Simulation summary

## amorphous GaZnO_x (Ga/Zn = 1/1), 10 O atoms (those within 4 Å of the defect) at an O vacancy (charge +2; the missing O was bonded to 2 Ga and 1 Zn; nearest metals Zn at 1.5 Å, Ga at 2.1 Å, Ga at 2.9 Å, Zn at 3.1 Å and Ga at 3.3 Å)
r2SCAN results
remark: not checked against measurements; a learned potential made the glass; includes a lasting rearrangement of the glass; without the cell's charged background, about 0.2 eV higher per unit of positive charge
mean initial-state O 1s binding-energy shift (relative to the same atoms without the defect): 0.19 eV

## the reaction Si2H6* → 2 SiH3* on Si-terminated TaSi2(10-12) precovered with 15.7 F per nm², 1.53 nm² cell
rev-vdW-DF2 results
remark: this method missed its lab check on clean surfaces' barriers; the layer has a lower arrangement that the search missed; the barrier may be too high, as the path starts above the reactants' lowest state; the surface itself rearranges; counts from the reactant's rearranged layer; the top may be too high, as its layer is in a higher form than the reactant's; the search may have missed a lower arrangement of the layer; may include a further rebuilding of the surface; a lower path, on which other bonds change too, may exist
energy of the transition state relative to the gas-phase reactant: 1.29 eV

## amorphous Al2O3 surface at a coverage of 7.2 OH per nm², Mo atom (bonded to 5 Cl, and to O of the surface) of intact adsorbed MoCl5, 0.90 nm⁻² coverage
r2SCAN on r2SCAN+rVV10 geometries results
remark: one small patch, and a learned potential made the glass; the surface is metastable, as it has a lower form; less sure, as electrons probably drifted into a level that the hole pulls down
Bader charge of Mo (with the core hole, counting its charge): 1.79 e
local spin moment of Mo (with the core hole): 0.87 μB
adsorbate's gain of Bader electrons with the core hole (which overstates the charge transfer): 0.42

## dissociation of adsorbed CH3CH2CH2CH2 into adsorbed CH3CH2CH2CH and H on Mo/Si-terminated tetragonal MoSi2(110)
RPBE//rev-vdW-DF2 results
activation barrier from the adsorbed reactant: 0.86 eV

## antimonselite (Sb2Se3), Au substituting for Sb, 4c Wyckoff site, 6 Se neighbors, mean distance 2.95 Å
r2SCAN+rVV10 results
distance from the Au atom to its nearest neighbour, Se (charge +4): 2.46 Å
displacement of the Au atom from the lattice site (charge +4): 0.70 Å
distance from the Au atom to its nearest neighbour, Se (charge 0): 2.49 Å
displacement of the Au atom from the lattice site (charge 0): 1.00 Å
distance from the Au atom to its nearest neighbour, Se (charge -1): 2.54 Å
displacement of the Au atom from the lattice site (charge -1): 1.04 Å

## interstitial hydrogen in amorphous tin zinc oxide (Sn:Zn = 1:2), average over samples
HISS results
remark: a learned potential made the glass; not checked against measurements
transition level below conduction band (+1/-1, between each charge's most stable site, counting only the hydride at -1): -0.45 eV

## amorphous In-Ga oxide (In:Ga = 1:2), O atom (of those within 4 Å) whose 1s level changes most at interstitial H (charge -1)
HSE06 ΔSCF on r2SCAN geometries results
remark: not checked against measurements; a learned potential made the glass; without the cell's charged background, about 0.2 eV higher per unit of positive charge; some sites include a lasting rearrangement of the glass; most sites probably have a lower form
core-level O 1s binding-energy shift (relative to its element's mean in the defect-free film, mean over the 13 sites where it's bonded to 1 In and 2 Ga): -0.30 eV

## monoclinic HfO2(-111) hydroxylated to 2.3 bridged and 2.3 terminal OH groups/nm², surface O atom (bonded to 3 Hf, and to S of the adsorbate; 1.0 Å below the adsorbate-free surface's top heavy atom) beside intact adsorbed SO2, 0.76 nm⁻² coverage
r2SCAN on r2SCAN+rVV10 geometries results
Bader charge of O (ground state): -1.33 e
Bader charge of O (with the core hole, counting its charge): -0.81 e

## uncovered (110) surface of SnO2 with the rutile structure, ordered monolayer of the phosphonic acid C6H7O3P (R-PO(OH)2 → RPO3H* + H*, R = phenyl, H* on a surface anion), 3.11 molecules/nm², 2 per cell
rev-vdW-DF2 results
remark: this kind of calculation missed its lab check; sensitive to the slab's thickness; such tilts were far too large; a proton has passed between the heads, so the equation gives their average form
mean tilt of the tails from the surface normal: 37.5 degrees

## OH-terminated β-Ga2O3(010) with 5.8 terminal OH/nm² plus 5.8 bridging OH/nm², reaction O-GaEt2* + H2O2 → O-GaEt(OEt)* + H2O (oxidant's insertion; following O-H* + GaEt3 → O-GaEt2* + C2H6; the grafted Ga is bonded to one O and one OH of the surface), 1.37 nm² surface cell
transition-state theory on HSE06-D3(BJ)//r2SCAN+rVV10 results
remark: not checked against measurements; a higher saddle may lie on the way; a lower path may exist; a structure isn't fully relaxed; the barrier may be largely the molecule's release from another site
log10 of the rate constant of crossing the barrier in s⁻¹ (from the adsorbed state, 400 °C): 0.7

## zinc-blende InAs (F-43m), Nb on In's site, charge +1, 1 unpaired electron, no free-carrier scattering, 1e20 defects/cm³
HSE06 (partly with r2SCAN force constants) + T-matrix and Boltzmann transport results
remark: the same calculation in r2SCAN missed its lab check on dopants that give free carriers; the defect's scattering is probably a little low; leaves out scattering by the defect's spin or reorientation; from a small supercell, whose images affect the defect strongly
mean phonon-defect scattering rate (0.5 THz): 0.11 ns⁻¹
mean phonon-defect scattering rate (1 THz): 3.9 ns⁻¹
mean phonon-defect scattering rate (1.5 THz): 38 ns⁻¹
mean phonon-defect scattering rate (2 THz): 55 ns⁻¹

## the second intermediate in the aqueous cleavage of the Si-N bond of Si(NH2)3-NH2 (a cluster model of silicon nitride) by OH⁻, 6 further explicit waters, etchant at 1 mol/L, associative path; at this point: adduct
B3LYP-D4/C-PCM results
Si-N distance (bond to the leaving group): 1.826 Å
Si-O distance (new bond): 1.677 Å
angle between the new bond and the bond to the leaving group: 93 degrees

## 4H-SiC (P6_3mc), Si on the C site paired with vanadium substituting for Si, 4H polytype, +3 charge state, C site with 4 Si neighbors at 1.88–1.90 Å
r2SCAN results
remark: such values missed their lab check; the frozen core may make Si's shifts 10 to 20% too large
initial-state Si 2p binding-energy shift from the perfect crystal (mean over 2 atoms 2.0 Å from the defect's centre, the lower in value of 2 sorts there): 1.15 eV
initial-state Si 2p binding-energy shift from the perfect crystal (one atom 2.0 Å from the defect's centre, the higher in value of 2 sorts there): 1.34 eV
initial-state Si 2p binding-energy shift from the perfect crystal (one atom 2.8 Å from the defect's centre): 1.79 eV
initial-state Si 2p binding-energy shift from the perfect crystal (mean over 2 atoms 3.0 Å from the defect's centre): 1.61 eV
initial-state Si 2p binding-energy shift from the perfect crystal (one atom 3.1 Å from the defect's centre): 1.51 eV

## surface-bound Cl atom on a slab of Ti5Si3(0001) with Si and Ti in the top layer, chlorine coverage of 2.1 nm⁻², most stable position
BEEF-vdW on rescaled rev-vdW-DF2 geometries results
remark: the same calculation in rev-vdW-DF2 missed its lab check on pure metals
adsorption energy (Cl taken from gaseous HCl minus ½ H2, negative if exothermic): -2.61 eV

## N substituting for O near the interface of Al2O3 on GaN(0001), 4.6 Å into the amorphous Al2O3 from interface 2, the N face, (000-1), of GaN against Al2O3, at a site bonded to 3 Al, Fermi level at the VBM of GaN, against N2 molecules and O2 molecules
HSE06 results
remark: one site in one model; not checked against measurements
formation energy (charge +1): 4.08 eV
formation energy (charge 0): 5.04 eV
formation energy (charge -1): 6.75 eV

## gas-phase dissociation SbH(iPr)2⁺ → SbH(iPr)⁺ (rearranged) + iPr
ωB97M-V//ωB97X-D3(BJ) results
remark: not checked against measurements
dissociation energy at 0 K: 1.99 eV

## polar orthorhombic (Pca21) HfO2 with S on 6.25% of the anion sites, stress-free, Hf32O60S4 cell
r2SCAN+rVV10 results
mean Bader charge of Hf: 2.70 e
mean Bader charge of O: -1.36 e
mean Bader charge of S: -1.16 e

## AlN, Hf substituting for Al paired with a missing N atom, μ_tot(q = 0) = 2 μB, μ_tot(q = -1) = 1 μB
DD-r2SCAN results
remark: such barriers missed their lab check, and real ones can be far lower
Marcus capture barrier (electron capture at charge 0): 0.39 eV

## Ge4SeS3 (P-1), Cu on Ge's site, an ordered alloy, on the 2i site with 2 S + 1 Se neighbours at a mean 2.48 Å
r2SCAN+rVV10 results
distance from the Cu atom to its nearest neighbour, S (charge 0): 2.20 Å
displacement of the Cu atom from the lattice site (charge 0): 0.72 Å
distance from the Cu atom to its nearest neighbour, S (charge -1): 2.21 Å
displacement of the Cu atom from the lattice site (charge -1): 0.91 Å
distance from the Cu atom to its nearest neighbour, S (charge -3): 2.40 Å
displacement of the Cu atom from the lattice site (charge -3): 0.09 Å

## the gas-phase ion-pair formation e⁻ + LaCl2(NEt2) → LaCl(NEt2)⁺ (rearranged) + Cl⁻ + e⁻
r2SCAN-D4//ωB97X-D3(BJ) results
remark: not checked against measurements
thermochemical threshold energy at 0 K: 6.74 eV

## clean (0001) surface of ruthenium, band of the Si-F stretch of F bonded to Si (mixed with the Si-F stretch of F bonded to Ru and Si; the lower in wavenumber of 2 such; one mode per cell) at the reacting site before the step F* + SiF3* → SiF4 (earlier: SiF4 dissociates at its bond to F), cell area 1.0 nm²
r2SCAN+rVV10 results
mean length of the stretching bonds: 1.636 Å
Cartesian force constant between the bond's two atoms (along the bond): 21.4 eV/Å²
share of the named motion in the band: 78 %

## P-4m2 phase of GaAlAs2 in which cadmium substitutes for 12.5% of the gallium atoms (1.4×10²¹ dopants per cm³), ordered-alloy model, periodic arrangement of neutral dopant atoms, cell size and shape as in the undoped r2SCAN bulk
r2SCAN results
remark: not checked against measurements
mean linear lattice strain if the cell were freed: 0.412 %
lattice strain along c if the cell were freed: 0.396 %
lattice strain perpendicular to c if the cell were freed: 0.421 %
linear lattice strain per dopant density: 3.01 Å³
calculated change in the band gap from the dopants' lattice strain alone: -0.039 eV

## the reaction Ru(dmbd)(CO)3* → Ru(CH3C(CH2)C(CH2)CH2)(CO)3* + H* on Al-terminated RuAl(100) precovered with 22.3 Ru per nm², 1.61 nm² cell, dmbd: 2,3-dimethylbutadiene
rev-vdW-DF2 results
remark: the search may have missed a lower arrangement of the layer
C-H distance in the transition state (breaking bond): 1.47 Å
magnitude of the transition state's imaginary frequency (rigid slab): 933 cm-1
net Bader charge on the adsorbate in the transition state: -1.10 e
zero-point correction to the forward barrier: -0.13 eV

## the gas-phase dissociative electron attachment e⁻ + SeH(hmds) → SeH⁻ + hmds, hmds: bis(trimethylsilyl)amido
ωB97M-V//ωB97X-D3(BJ) results
remark: not checked against measurements
thermochemical threshold energy at 0 K: 0.45 eV